DFT results

| formula | symmetry | theory | mean atomic volume [A^3/atom] |
|---|---|---|---|
| YCu2Ga2 | I4/mmm | r2SCAN | 16.9 |
| RhSbSc | Pnma | r2SCAN | 19.2 |